{"compound": "BiSr2SbO6", "space_group": "R3, rhombohedral", "method": "PBEsol", "remark": "doubtful: the cell and its end members may not have kept one structure", "SrBiO3–SrSbO3 mixing energy (R3 endmembers as reference) [meV atom⁻¹]": -130.9}